First-principles data

the RPA on formation and cohesion (on r2SCAN's orbitals) gives arsenopyrite FeAsS a RPA atomization energy per atom of 3.72 eV atom⁻¹.

the RPA on formation and cohesion (on r2SCAN's orbitals) gives ZrOs (space group Pm-3m) a RPA atomization energy per atom of 7.89 eV atom⁻¹.